Relaxed structures from a DFT study of interstitial H in amorphous Sn-Zn oxide (Sn:Zn = 1:1)

They can include metastable forms and reference structures, such as a clean host or a free molecule. Learned potentials proposed many of the starting structures, and made any amorphous part.

A periodic cell (HO93Sn31Zn31, charge +1), relaxed in r2SCAN:
156
Lattice="12.501 0 0 0 12.501 0 0 0 12.501" pbc="T T T"
Zn 5.061 3.102 0.149
O 1.24 11.698 0.097
Zn 2.651 0.54 0.188
O 10.228 3.786 0.208
Zn 10.741 9.304 0.314
Zn 1.199 9.716 0.288
O 5.698 1.112 0.358
O 8.172 5.521 0.648
O 11.113 0.471 0.733
Zn 4.517 10.664 0.708
O 3.318 2.307 0.824
Sn 11.805 2.535 0.763
Zn 2.259 3.961 0.809
O 1.113 7.06 0.766
Sn 8.44 3.499 1.057
Sn 7.209 12.473 1.091
O 8.562 1.501 1.243
O 0.364 4.158 1.207
O 4.516 7.21 1.453
O 2.674 9.407 1.491
O 6.281 10.71 1.545
O 12.014 9.98 1.556
O 10.673 6.37 1.732
O 7.744 8.266 1.745
Sn 0.206 12.021 1.755
O 3.678 12.135 1.756
O 0.81 1.485 1.852
O 8.78 11.467 1.959
O 5.316 3.212 2.221
Sn 0.063 5.874 2.17
Sn 2.684 7.485 2.152
O 2.377 5.41 2.336
Sn 4.583 1.3 2.361
Zn 6.117 7.384 2.428
Sn 9.917 0.63 2.517
O 10.934 2.413 2.659
Zn 9.2 7.262 2.795
Sn 7.609 9.967 2.911
Zn 2.993 10.66 2.944
O 6.451 0.616 2.982
O 8.283 3.783 3.035
O 0.787 7.492 3.208
Zn 11.208 9.71 3.342
O 1.39 11.606 3.364
O 11.325 11.856 3.367
Zn 0.381 2.345 3.572
O 6.524 5.959 3.632
Sn 6.336 4.026 3.684
O 9.396 9.147 3.722
O 11.853 4.886 3.827
Zn 3.034 4.733 3.994
O 6.331 8.718 4.049
Zn 9.906 4.413 4.054
O 3.162 8.264 4.06
O 9.192 0.938 4.323
O 3.965 1.235 4.276
O 4.272 10.737 4.351
O 1.661 3.403 4.647
O 9.184 6.318 4.574
O 7.63 11.077 4.683
Sn 7.302 0.591 4.904
O 4.658 4.349 4.874
O 12.451 9.591 4.972
Sn 0.254 11.741 5.001
O 6.578 2.553 5.057
Sn 1.292 7.911 5.116
O 0.04 1.259 5.213
Zn 7.313 6.541 5.309
Sn 4.705 8.922 5.269
Sn 0.549 4.957 5.434
O 2.214 6.031 5.354
Zn 8.568 9.649 5.602
Sn 3.855 12.205 5.646
Zn 4.496 2.552 5.746
Zn 10.45 1.256 5.796
O 10.004 3.406 5.759
Zn 10.341 6.833 6.042
O 12.277 6.79 5.978
O 1.99 11.414 6.098
O 5.801 0.07 6.291
Zn 8.053 3.255 6.268
O 5.496 7.298 6.281
Zn 1.358 2.127 6.489
O 11.485 11.748 6.544
Zn 5.02 5.349 6.584
O 2.481 8.495 6.631
O 8.219 1.284 6.674
O 7.257 5.047 6.682
O 9.816 8.624 6.673
O 3.21 1.315 6.77
Zn 11.338 9.817 6.817
O 0.18 3.743 6.903
O 4.556 10.306 6.889
O 7.413 9.568 7.263
O 4.7 3.593 7.473
Sn 10.817 3.625 7.647
O 10.144 5.646 7.722
Sn 2.155 10.196 7.718
Sn 6.326 11.153 7.676
O 10.683 1.566 7.8
H 3.791 3.621 7.887
O 0.303 9.547 8.085
Zn 12.074 0.245 8.286
Zn 5.774 7.221 8.31
Zn 2.477 7.332 8.324
O 8.87 3.365 8.378
O 4.136 6.258 8.549
O 7.66 7.212 8.47
O 1.042 1.663 8.591
Sn 8.255 5.299 8.56
Sn 8.925 8.768 8.598
O 7.912 11.926 8.645
Sn 8.713 1.305 8.656
Zn 2.977 1.143 8.794
O 10.06 10.475 8.772
O 2.724 11.689 8.92
O 2.579 3.825 8.977
Zn 5.699 3.051 9.096
O 3.07 9.076 9.142
Zn 11.506 6.233 9.224
O 1.006 6.547 9.271
O 11.675 4.109 9.39
O 6.491 4.814 9.439
O 10.684 8.029 9.375
O 5.451 11.414 9.444
O 6.974 1.718 9.643
Sn 11.726 9.794 9.844
O 12.426 11.689 9.821
Sn 0.853 3.228 9.944
O 4.374 1.845 9.973
Sn 3.43 5.156 10.195
Sn 3.793 10.563 10.242
O 9.727 0.596 10.271
O 7.989 9.451 10.316
Sn 8.861 11.267 10.398
O 8.809 5.536 10.565
Sn 5.72 0.548 10.778
O 3.036 6.906 11.119
Zn 11.549 0.208 11.204
O 0.437 8.866 11.234
O 11.711 6.026 11.29
Sn 1.015 6.861 11.27
O 0.071 2.038 11.431
O 1.793 4.517 11.369
Sn 6.893 5.259 11.401
O 10.526 10.642 11.437
O 4.814 4.693 11.549
O 6.374 7.163 11.465
O 3.996 12.092 11.532
O 7.34 11.995 11.605
O 4.485 9.484 11.72
Zn 4.593 7.605 12.047
Zn 7.791 8.341 12.008
O 7.001 3.395 12.182
O 9.643 7.932 12.243
Sn 10.006 5.957 12.267

A periodic cell (HO93Sn31Zn31, charge +1), relaxed in HSE06:
156
Lattice="12.501 0 0 0 12.501 0 0 0 12.501" pbc="T T T"
O 1.256 11.699 0.135
Zn 2.686 0.516 0.192
Zn 5.067 3.094 0.15
O 10.232 3.789 0.221
O 5.715 1.102 0.336
Zn 10.723 9.327 0.302
Zn 1.184 9.723 0.318
O 8.184 5.511 0.635
O 11.111 0.481 0.739
Zn 4.555 10.664 0.685
O 3.333 2.288 0.849
Sn 11.8 2.541 0.769
Zn 2.25 3.941 0.816
O 1.106 7.056 0.777
Sn 8.448 3.501 1.054
Sn 7.223 12.479 1.078
O 8.562 1.507 1.247
O 0.359 4.152 1.231
O 4.509 7.223 1.474
O 2.66 9.386 1.513
O 6.309 10.72 1.536
O 11.992 10.006 1.555
O 10.684 6.374 1.73
O 0.793 1.493 1.85
O 7.744 8.271 1.779
Sn 0.195 12.04 1.758
O 3.718 12.125 1.75
O 8.78 11.483 1.962
O 5.33 3.191 2.221
Sn 0.066 5.875 2.169
Sn 2.681 7.478 2.168
O 2.377 5.414 2.339
Sn 4.601 1.289 2.36
Zn 6.12 7.381 2.448
Sn 9.914 0.635 2.517
O 10.925 2.406 2.651
Zn 9.209 7.278 2.8
Sn 7.613 9.974 2.91
Zn 2.982 10.675 2.927
O 6.461 0.616 2.97
O 8.273 3.797 3.018
O 0.802 7.473 3.218
Zn 11.213 9.74 3.351
O 1.381 11.624 3.359
O 11.331 11.879 3.368
Zn 0.377 2.341 3.572
O 6.51 5.938 3.648
Sn 6.333 4.013 3.673
O 9.399 9.17 3.722
O 11.855 4.897 3.824
Zn 3.019 4.733 4.005
Zn 9.901 4.426 4.058
O 3.169 8.232 4.086
O 6.329 8.737 4.06
O 9.191 0.936 4.32
O 3.984 1.21 4.266
O 4.239 10.719 4.359
O 9.188 6.327 4.579
O 1.645 3.409 4.653
O 7.633 11.09 4.663
Sn 7.305 0.593 4.892
O 4.657 4.324 4.858
O 6.59 2.551 5.04
O 12.473 9.595 4.968
Sn 0.271 11.741 5.003
Sn 1.298 7.902 5.119
O 0.049 1.25 5.213
Zn 7.319 6.513 5.312
Sn 4.711 8.918 5.263
Sn 0.536 4.961 5.428
O 2.198 6.022 5.366
Zn 8.572 9.659 5.592
Sn 3.86 12.194 5.637
Zn 4.501 2.539 5.745
Zn 10.462 1.277 5.781
O 10.003 3.416 5.767
O 12.278 6.79 5.962
Zn 10.343 6.84 6.053
O 2.001 11.409 6.106
O 5.804 0.045 6.269
Zn 8.056 3.254 6.269
O 5.477 7.292 6.284
Zn 1.355 2.139 6.487
O 11.513 11.742 6.539
Zn 5.018 5.337 6.558
O 2.442 8.494 6.649
O 8.199 1.288 6.67
O 7.263 5.044 6.695
O 9.826 8.635 6.673
O 3.216 1.298 6.751
Zn 11.359 9.815 6.818
O 0.156 3.751 6.885
O 4.583 10.282 6.872
O 7.431 9.578 7.255
O 4.684 3.601 7.473
Sn 10.813 3.625 7.654
O 10.144 5.639 7.733
Sn 2.144 10.191 7.722
Sn 6.331 11.145 7.657
O 10.671 1.572 7.789
H 3.784 3.641 7.892
O 0.301 9.572 8.114
Zn 12.07 0.251 8.282
Zn 5.778 7.203 8.307
Zn 2.486 7.333 8.345
O 8.877 3.367 8.383
O 7.675 7.21 8.464
Sn 8.701 1.31 8.639
O 1.044 1.674 8.597
Sn 8.265 5.3 8.566
O 4.135 6.258 8.599
Sn 8.931 8.771 8.581
O 7.903 11.933 8.625
Zn 2.978 1.13 8.778
O 10.05 10.477 8.767
O 2.729 11.672 8.918
O 2.574 3.835 8.995
Zn 5.693 3.053 9.1
O 3.074 9.088 9.136
Zn 11.507 6.241 9.238
O 1.006 6.563 9.305
O 11.694 4.109 9.376
O 6.516 4.805 9.441
O 10.681 8.049 9.375
O 5.462 11.406 9.423
O 6.976 1.712 9.635
O 12.395 11.703 9.833
Sn 11.707 9.814 9.851
O 4.386 1.817 9.959
Sn 0.854 3.229 9.95
O 9.702 0.594 10.245
Sn 3.406 5.155 10.22
Sn 3.817 10.56 10.222
O 7.989 9.454 10.283
Sn 8.847 11.269 10.367
O 8.81 5.542 10.569
Sn 5.733 0.54 10.762
Zn 11.51 0.243 11.194
O 3.009 6.883 11.16
O 0.409 8.884 11.25
O 11.707 6.038 11.304
Sn 0.995 6.898 11.285
O 0.039 2.061 11.431
O 1.797 4.47 11.379
Sn 6.901 5.248 11.395
O 10.49 10.642 11.418
O 4.821 4.668 11.519
O 6.366 7.137 11.482
O 4.023 12.077 11.513
O 7.346 11.992 11.592
O 4.463 9.477 11.707
Zn 7.797 8.323 11.949
Zn 4.584 7.599 12.062
O 7.009 3.406 12.194
Sn 10.005 5.961 12.277
O 9.632 7.926 12.264

A periodic cell (O93Sn31Zn31), relaxed in r2SCAN:
155
Lattice="12.501 0 0 0 12.501 0 0 0 12.501" pbc="T T T"
O 1.312 11.641 0.14
Zn 2.716 0.498 0.223
Zn 5.105 3.103 0.217
O 10.265 3.857 0.316
Zn 1.226 9.626 0.334
O 5.751 1.129 0.395
Zn 10.628 9.365 0.369
O 1.298 7.066 0.687
Zn 4.577 10.603 0.73
O 11.145 0.476 0.767
Sn 11.837 2.567 0.824
O 8.189 5.561 0.758
O 3.351 2.281 0.858
Zn 2.315 3.939 0.883
Sn 7.249 12.468 1.135
Sn 8.479 3.529 1.151
O 0.421 4.194 1.163
O 8.597 1.523 1.321
O 4.592 7.149 1.346
O 2.778 9.385 1.507
O 12.019 9.968 1.545
O 10.805 6.641 1.625
O 6.332 10.68 1.597
Zn 6.471 6.966 1.746
Sn 0.24 12.008 1.758
O 3.759 12.124 1.776
O 0.852 1.474 1.867
O 7.869 8.259 1.895
O 8.834 11.47 1.979
Sn 0.153 5.966 2.064
Sn 2.84 7.447 2.181
O 5.314 3.229 2.251
Sn 4.614 1.308 2.418
O 2.416 5.401 2.434
Sn 9.961 0.622 2.561
O 10.988 2.398 2.699
Zn 9.376 7.363 2.842
Zn 3.038 10.672 2.936
O 6.479 0.616 2.989
Sn 7.667 9.943 2.97
O 8.26 3.839 3.108
O 0.904 7.52 3.197
Zn 11.3 9.718 3.381
O 1.431 11.592 3.367
O 11.39 11.873 3.397
O 6.401 6.047 3.481
Zn 0.401 2.263 3.594
O 11.763 5.022 3.586
Sn 6.261 4.126 3.72
O 9.499 9.216 3.771
Zn 9.839 4.51 4.064
O 3.283 8.079 4.087
Zn 2.922 4.796 4.214
O 3.941 1.233 4.312
O 9.295 1.02 4.39
O 4.3 10.702 4.358
O 9.176 6.373 4.532
O 6.668 8.725 4.524
O 7.709 11.184 4.648
O 1.488 3.452 4.672
Sn 7.369 0.679 4.9
O 6.544 2.56 4.924
O 4.615 4.411 4.968
O 0.02 9.605 5.006
Sn 0.337 11.732 5.035
Zn 7.264 6.777 5.092
Sn 1.314 7.841 5.155
O 0.122 1.25 5.281
Sn 4.738 8.933 5.293
Sn 0.15 4.863 5.352
Zn 8.444 9.613 5.596
O 10.775 3.817 5.678
O 1.997 5.908 5.682
Sn 3.91 12.209 5.688
Zn 10.572 1.137 5.837
Zn 4.506 2.589 5.842
O 12.15 6.818 5.832
Zn 10.24 6.878 6.071
O 2.032 11.469 6.158
O 5.862 0.137 6.268
O 5.165 7.389 6.471
O 2.575 8.627 6.513
O 11.493 11.778 6.54
Zn 1.38 2.216 6.572
Zn 7.335 3.291 6.624
O 7.333 5.326 6.58
O 8.177 1.49 6.684
O 9.819 8.684 6.665
O 3.235 1.357 6.816
Zn 5.216 5.347 6.824
Zn 11.355 9.83 6.803
O 4.584 10.448 6.905
O 0.43 4.026 7.167
O 5.469 3.415 7.314
O 7.465 9.694 7.292
O 10.691 1.66 7.744
Sn 10.869 3.728 7.699
Sn 2.176 10.174 7.74
Sn 6.377 11.251 7.681
Zn 1.882 5.423 7.759
O 10.189 5.733 7.79
Zn 3.991 7.693 7.998
O 0.318 9.592 8.091
Zn 12.05 0.253 8.31
O 8.856 3.509 8.282
O 3.842 5.819 8.317
Sn 8.219 5.476 8.521
O 1 1.633 8.611
Sn 8.945 8.854 8.565
O 7.967 12.071 8.621
Sn 8.724 1.455 8.661
O 7.735 7.337 8.676
Zn 2.979 1.171 8.812
O 10.108 10.554 8.78
O 2.481 3.726 8.988
O 2.713 11.668 8.984
Zn 5.675 3.05 9.134
O 3.287 9.082 9.072
O 0.908 6.371 9.193
Zn 11.428 6.303 9.301
O 10.702 8.126 9.419
O 5.507 11.534 9.446
O 11.568 4.002 9.537
O 6.516 4.844 9.465
O 7.042 1.813 9.773
Sn 11.762 9.828 9.873
O 12.442 11.723 9.859
O 4.379 1.864 10.027
Sn 0.795 3.183 10.014
O 9.8 0.706 10.239
Sn 3.479 5.006 10.188
O 7.952 9.641 10.215
Sn 3.899 10.601 10.229
Sn 8.921 11.386 10.364
O 8.845 5.535 10.629
Sn 5.778 0.604 10.836
O 3.114 6.854 10.912
Sn 1.096 6.843 11.159
O 0.585 8.868 11.158
Zn 11.571 0.223 11.251
O 11.737 6.105 11.331
O 1.846 4.485 11.39
Sn 6.949 5.221 11.395
O 0.096 2.01 11.511
O 10.535 10.692 11.458
O 4.859 4.649 11.561
Zn 7.801 8.355 11.592
O 7.413 12.047 11.638
O 4.077 12.084 11.571
O 4.573 9.474 11.681
O 6.425 7.09 11.835
Zn 4.544 7.589 11.958
O 9.57 8.006 12.169
O 7.053 3.415 12.271
Sn 10.008 6.043 12.297

A periodic cell (O93Sn31Zn31), relaxed in HSE06:
155
Lattice="12.501 0 0 0 12.501 0 0 0 12.501" pbc="T T T"
Zn 2.755 0.476 0.224
Zn 5.107 3.097 0.214
O 1.321 11.659 0.175
O 10.26 3.857 0.325
O 5.767 1.122 0.367
Zn 10.609 9.397 0.354
Zn 1.213 9.656 0.359
O 8.197 5.559 0.747
O 1.274 7.057 0.696
Zn 4.613 10.606 0.707
O 11.137 0.485 0.779
Sn 11.822 2.575 0.829
O 3.367 2.258 0.891
Zn 2.294 3.906 0.896
Sn 7.262 12.481 1.121
Sn 8.481 3.54 1.152
O 0.406 4.192 1.188
O 8.595 1.536 1.327
O 4.573 7.147 1.349
O 2.763 9.365 1.519
O 12 10.004 1.54
O 10.8 6.627 1.636
O 6.358 10.698 1.587
Zn 6.426 6.999 1.818
Sn 0.23 12.039 1.763
O 3.798 12.113 1.771
O 0.828 1.494 1.872
O 7.84 8.262 1.933
O 8.832 11.491 1.98
Sn 0.146 5.963 2.072
Sn 2.823 7.44 2.184
O 5.33 3.209 2.252
Sn 4.63 1.297 2.418
O 2.411 5.407 2.44
Sn 9.956 0.632 2.561
O 10.972 2.399 2.694
Zn 9.364 7.373 2.85
Zn 3.029 10.681 2.918
O 6.492 0.62 2.977
Sn 7.667 9.961 2.967
O 8.251 3.859 3.097
O 0.906 7.508 3.203
Zn 11.299 9.756 3.382
O 1.425 11.61 3.358
O 11.396 11.9 3.399
O 6.39 6.022 3.511
Zn 0.378 2.277 3.602
O 11.769 5.036 3.601
Sn 6.255 4.108 3.718
O 9.495 9.239 3.754
Zn 9.831 4.536 4.074
O 3.283 8.059 4.087
Zn 2.915 4.8 4.227
O 3.967 1.202 4.304
O 9.293 1.005 4.391
O 4.271 10.683 4.363
O 9.167 6.394 4.548
O 6.648 8.74 4.517
O 7.706 11.191 4.631
O 1.469 3.464 4.682
Sn 7.371 0.679 4.892
O 6.565 2.557 4.918
O 4.615 4.382 4.96
O 0.039 9.615 4.995
Sn 0.361 11.734 5.032
Zn 7.248 6.77 5.111
Sn 1.32 7.834 5.148
O 0.133 1.239 5.281
Sn 4.732 8.925 5.28
Sn 0.147 4.876 5.363
Zn 8.448 9.617 5.582
O 10.775 3.862 5.694
O 1.986 5.913 5.691
Sn 3.919 12.192 5.681
Zn 10.579 1.09 5.839
Zn 4.52 2.57 5.844
O 12.16 6.829 5.83
Zn 10.249 6.879 6.085
O 5.869 0.113 6.249
O 2.045 11.461 6.159
O 5.161 7.386 6.453
O 2.564 8.63 6.501
O 11.517 11.774 6.528
Zn 1.383 2.224 6.566
Zn 7.333 3.288 6.63
O 7.336 5.32 6.605
O 8.169 1.481 6.682
O 9.834 8.698 6.658
O 3.241 1.334 6.797
Zn 5.216 5.328 6.848
Zn 11.388 9.823 6.794
O 4.601 10.439 6.889
O 0.423 4.031 7.163
O 5.47 3.4 7.319
O 7.482 9.703 7.282
O 10.688 1.664 7.733
Sn 10.874 3.725 7.702
Sn 2.186 10.162 7.734
Sn 6.384 11.244 7.664
Zn 1.87 5.422 7.783
O 10.196 5.725 7.808
Zn 4.016 7.684 7.994
O 0.333 9.616 8.107
Zn 12.057 0.263 8.309
O 8.871 3.503 8.283
O 3.844 5.822 8.359
Sn 8.236 5.471 8.527
Sn 8.964 8.866 8.544
Sn 8.719 1.455 8.647
O 1.013 1.636 8.624
O 7.96 12.074 8.606
O 7.786 7.336 8.663
Zn 2.986 1.146 8.795
O 10.108 10.566 8.769
O 2.455 3.753 8.991
O 2.721 11.64 8.981
Zn 5.686 3.05 9.146
O 3.308 9.083 9.056
O 0.905 6.38 9.233
Zn 11.42 6.311 9.316
O 10.713 8.154 9.416
O 5.522 11.517 9.43
O 11.587 3.992 9.525
O 6.558 4.831 9.464
O 7.052 1.798 9.77
Sn 11.753 9.856 9.867
O 12.425 11.738 9.868
O 4.393 1.83 10.006
Sn 0.795 3.169 10.025
O 9.779 0.702 10.215
Sn 3.431 5.006 10.215
O 7.966 9.639 10.184
Sn 3.922 10.592 10.208
Sn 8.909 11.387 10.338
O 8.85 5.551 10.638
Sn 5.791 0.592 10.82
O 3.067 6.827 10.969
Zn 11.534 0.248 11.245
Sn 1.059 6.903 11.174
O 0.561 8.901 11.172
O 11.726 6.122 11.346
O 1.862 4.381 11.411
Sn 6.956 5.216 11.388
O 10.511 10.701 11.433
O 0.051 2.023 11.514
O 4.864 4.613 11.507
Zn 7.811 8.314 11.523
O 7.421 12.042 11.627
O 4.104 12.065 11.551
O 4.536 9.465 11.672
O 6.415 7.074 11.779
Zn 4.543 7.579 11.957
O 9.555 8.007 12.198
O 7.055 3.434 12.284
Sn 10 6.052 12.311

A periodic cell (HO93Sn31Zn31, charge +1), relaxed in r2SCAN:
156
Lattice="12.501 0 0 0 12.501 0 0 0 12.501" pbc="T T T"
O 1.301 11.634 0.124
Zn 2.715 0.495 0.241
Zn 5.111 3.105 0.219
O 10.275 3.853 0.331
O 5.762 1.129 0.388
Zn 10.622 9.407 0.391
Zn 1.22 9.605 0.356
O 1.296 7.066 0.689
O 11.147 0.468 0.784
Sn 11.84 2.571 0.845
O 8.196 5.565 0.754
Zn 4.575 10.594 0.757
O 3.357 2.279 0.859
Zn 2.33 3.941 0.898
Sn 8.481 3.527 1.147
Sn 7.253 12.466 1.132
O 0.432 4.191 1.174
O 8.607 1.518 1.313
O 4.587 7.147 1.345
O 2.769 9.384 1.525
O 10.795 6.637 1.637
O 12.025 9.97 1.559
O 6.337 10.68 1.593
Zn 6.458 6.979 1.764
Sn 0.247 12 1.766
O 3.752 12.123 1.787
O 0.874 1.462 1.85
O 7.868 8.262 1.883
O 8.84 11.457 1.965
Sn 0.143 5.961 2.069
O 5.311 3.232 2.249
Sn 2.838 7.439 2.182
Sn 4.613 1.31 2.422
O 2.417 5.395 2.437
Sn 9.958 0.609 2.563
O 11.018 2.37 2.723
Zn 9.362 7.361 2.848
Zn 3.021 10.675 2.95
O 6.474 0.611 2.984
Sn 7.66 9.94 2.972
O 8.258 3.84 3.103
O 0.898 7.504 3.198
Zn 11.3 9.709 3.398
O 1.426 11.612 3.393
O 11.386 11.864 3.407
O 6.403 6.052 3.489
Zn 0.469 2.235 3.581
O 11.75 5.01 3.6
Sn 6.26 4.131 3.714
O 9.495 9.211 3.775
Zn 9.824 4.531 4.06
O 3.276 8.06 4.091
Zn 2.932 4.799 4.211
O 3.922 1.234 4.315
O 9.269 1.058 4.366
O 4.294 10.691 4.362
O 9.167 6.374 4.543
O 6.656 8.732 4.514
O 7.723 11.194 4.638
O 1.504 3.439 4.681
Sn 7.361 0.683 4.896
O 6.516 2.555 4.911
O 4.617 4.415 4.97
O 0.033 9.579 5.009
Zn 7.247 6.786 5.109
Sn 0.311 11.735 5.055
Sn 1.315 7.825 5.152
O 0.108 1.261 5.29
Sn 0.16 4.848 5.348
Sn 4.731 8.919 5.283
Zn 8.485 9.652 5.595
Zn 10.584 1.558 5.674
O 10.738 3.709 5.667
O 1.993 5.892 5.686
Sn 3.9 12.206 5.68
Zn 4.499 2.584 5.835
O 12.148 6.797 5.838
Zn 10.239 6.892 6.067
O 2.031 11.466 6.175
O 5.854 0.124 6.256
O 5.182 7.388 6.467
O 2.576 8.595 6.519
Zn 1.389 2.215 6.574
Zn 7.298 3.298 6.613
O 7.318 5.312 6.58
O 11.57 11.697 6.606
O 8.137 1.519 6.676
O 9.837 8.698 6.674
O 3.225 1.345 6.832
Zn 5.197 5.334 6.813
Zn 11.425 9.768 6.821
O 4.541 10.467 6.925
O 0.401 4.016 7.163
O 5.44 3.405 7.32
O 7.469 9.707 7.278
O 10.661 1.683 7.686
Sn 10.851 3.745 7.723
Sn 2.221 10.151 7.73
Sn 6.365 11.252 7.675
Zn 1.874 5.433 7.76
O 10.181 5.725 7.771
Zn 4.042 7.676 8.018
Zn 11.994 0.301 8.182
O 0.362 9.576 8.165
O 8.855 3.512 8.314
O 3.833 5.806 8.313
Sn 8.203 5.476 8.516
Sn 8.716 1.45 8.627
O 0.976 1.601 8.637
O 7.714 7.338 8.624
Sn 8.931 8.849 8.553
O 7.974 12.056 8.612
Zn 2.992 1.21 8.814
O 10.154 10.539 8.814
O 2.468 3.703 8.989
Zn 5.694 3.049 9.136
O 3.351 9.092 9.063
O 2.551 11.635 9.121
O 0.896 6.357 9.199
Zn 11.419 6.26 9.318
O 10.669 8.072 9.409
O 5.459 11.564 9.42
O 6.51 4.846 9.471
O 11.565 4.006 9.554
O 7.052 1.797 9.766
H 0.964 11.81 9.815
O 12.478 11.757 9.85
Sn 11.742 9.725 9.889
O 4.383 1.87 10.033
Sn 0.788 3.179 10.029
O 9.846 0.679 10.181
Sn 3.485 4.988 10.182
O 7.97 9.63 10.22
Sn 3.903 10.593 10.261
Sn 8.925 11.38 10.352
O 8.844 5.568 10.625
Sn 5.78 0.607 10.84
O 3.118 6.845 10.897
Sn 1.107 6.81 11.167
O 0.598 8.861 11.158
Zn 11.495 0.269 11.291
O 11.736 6.11 11.346
O 1.841 4.488 11.39
Sn 6.951 5.23 11.399
O 10.606 10.723 11.431
O 0.081 1.998 11.518
O 4.856 4.651 11.566
Zn 7.802 8.367 11.634
O 7.431 12.046 11.627
O 4.085 12.085 11.585
O 4.569 9.466 11.708
O 6.426 7.099 11.832
Zn 4.542 7.574 11.955
O 9.592 8.044 12.169
O 7.058 3.419 12.264
Sn 10.003 6.065 12.302

A periodic cell (HO93Sn31Zn31, charge +1), relaxed in HSE06:
156
Lattice="12.501 0 0 0 12.501 0 0 0 12.501" pbc="T T T"
Zn 2.747 0.48 0.241
Zn 5.113 3.097 0.215
O 1.308 11.65 0.152
O 10.272 3.843 0.335
O 5.778 1.119 0.362
Zn 10.609 9.438 0.375
Zn 1.208 9.632 0.367
O 8.208 5.558 0.732
O 1.268 7.046 0.703
Zn 4.607 10.613 0.728
O 11.143 0.476 0.788
Sn 11.828 2.573 0.848
O 3.37 2.265 0.885
Zn 2.312 3.923 0.909
Sn 8.485 3.536 1.143
Sn 7.268 12.478 1.119
O 0.418 4.182 1.208
O 8.605 1.529 1.319
O 4.559 7.145 1.35
O 2.744 9.363 1.536
O 12.009 10.003 1.554
O 6.36 10.698 1.582
O 10.784 6.615 1.651
Sn 0.238 12.024 1.77
O 3.783 12.118 1.782
O 0.853 1.475 1.852
Zn 6.386 7.038 1.875
O 7.831 8.262 1.923
O 8.839 11.477 1.967
Sn 0.128 5.952 2.081
Sn 2.809 7.433 2.185
O 5.324 3.212 2.253
Sn 4.63 1.301 2.423
O 2.415 5.399 2.445
Sn 9.955 0.617 2.562
O 11.007 2.366 2.717
Zn 9.343 7.367 2.859
Zn 3.01 10.682 2.929
O 6.486 0.614 2.972
Sn 7.657 9.958 2.972
O 8.248 3.864 3.087
O 0.893 7.485 3.207
Zn 11.3 9.743 3.399
O 1.419 11.627 3.386
O 11.392 11.887 3.407
O 6.388 6.029 3.535
Zn 0.449 2.25 3.583
O 11.75 5.019 3.621
Sn 6.256 4.112 3.714
O 9.49 9.232 3.757
Zn 9.81 4.554 4.076
O 3.269 8.043 4.09
Zn 2.928 4.804 4.226
O 3.951 1.204 4.309
O 9.267 1.05 4.362
O 4.261 10.675 4.366
O 6.626 8.752 4.496
O 9.152 6.392 4.566
O 7.726 11.204 4.623
O 1.487 3.45 4.692
Sn 7.366 0.684 4.887
O 6.54 2.553 4.907
O 4.617 4.385 4.967
O 0.053 9.587 4.997
Zn 7.221 6.783 5.147
Sn 1.317 7.821 5.148
Sn 0.332 11.739 5.053
O 0.114 1.255 5.288
Sn 4.719 8.915 5.268
Sn 0.16 4.859 5.359
Zn 8.502 9.666 5.582
Zn 10.588 1.569 5.666
O 10.737 3.717 5.679
O 1.982 5.897 5.696
Sn 3.91 12.189 5.675
Zn 4.515 2.563 5.836
O 12.156 6.803 5.837
Zn 10.247 6.897 6.081
O 5.864 0.103 6.238
O 2.045 11.458 6.177
O 5.183 7.387 6.442
O 2.568 8.603 6.506
Zn 1.392 2.222 6.564
Zn 7.295 3.289 6.624
O 7.316 5.299 6.607
O 11.606 11.694 6.6
O 8.134 1.508 6.675
O 9.856 8.714 6.667
O 3.228 1.325 6.814
Zn 5.197 5.308 6.836
Zn 11.457 9.768 6.815
O 4.562 10.462 6.908
O 0.392 4.023 7.161
O 5.44 3.385 7.33
O 7.491 9.719 7.267
O 10.66 1.687 7.681
Sn 10.854 3.74 7.726
Sn 2.227 10.143 7.725
Sn 6.375 11.247 7.658
Zn 1.863 5.434 7.783
O 10.189 5.711 7.782
Zn 4.068 7.671 8.007
Zn 12.003 0.309 8.177
O 0.377 9.583 8.18
O 8.867 3.504 8.315
O 3.832 5.81 8.346
Sn 8.219 5.47 8.523
Sn 8.952 8.858 8.531
Sn 8.717 1.447 8.615
O 7.765 7.336 8.584
O 7.974 12.056 8.597
O 0.989 1.608 8.65
Zn 2.999 1.192 8.8
O 10.161 10.543 8.804
O 2.449 3.726 9.005
O 3.376 9.098 9.04
O 2.564 11.613 9.116
Zn 5.708 3.047 9.153
O 0.893 6.36 9.236
Zn 11.411 6.262 9.332
O 10.676 8.092 9.408
O 5.484 11.543 9.408
O 11.579 3.998 9.543
O 6.549 4.834 9.473
O 7.067 1.78 9.764
H 0.961 11.806 9.818
Sn 11.74 9.738 9.883
O 12.481 11.758 9.852
O 4.401 1.834 10.014
Sn 0.785 3.175 10.038
O 9.836 0.67 10.158
Sn 3.442 5 10.206
O 7.992 9.627 10.191
Sn 3.925 10.589 10.237
Sn 8.922 11.379 10.327
O 8.846 5.588 10.627
Sn 5.798 0.593 10.824
O 3.078 6.831 10.945
Sn 1.075 6.838 11.187
O 0.569 8.87 11.173
Zn 11.475 0.285 11.285
O 1.833 4.442 11.407
Sn 6.958 5.228 11.394
O 11.719 6.117 11.36
O 10.595 10.729 11.405
O 0.054 2.013 11.52
O 4.857 4.617 11.515
Zn 7.809 8.332 11.576
O 7.445 12.041 11.617
O 4.111 12.07 11.564
O 4.527 9.463 11.7
O 6.412 7.088 11.76
Zn 4.544 7.572 11.957
O 9.575 8.045 12.205
O 7.056 3.438 12.277
Sn 9.993 6.075 12.314
